{"compound": "paramelaconite (Cu4O3)", "method": "WC", "net magnetic moment μ [μ_B/atom]": 0.12}
{"compound": "Sc2S2Te", "space_group": "Immm", "system": "+3% biaxial strain in the (100) plane", "method": "evGW0@PBEsol", "computed Eg (direct) [eV]": 2.746}
{"compound": "Li3Ti3Ir3SnSi2", "space_group": "No. 44", "system": "+1.5% biaxial strain in the (100) plane", "method": "DFT-PBEsol", "remark": "without LO-TO splitting", "highest-frequency Γ mode without LO–TO splitting [1/cm]": 485}
{"compound": "CdIrF6", "space_group": "No. 148", "method": "SevenNet-l3i5 (machine-learned potential)", "volume [A^3/atom]": 16.1}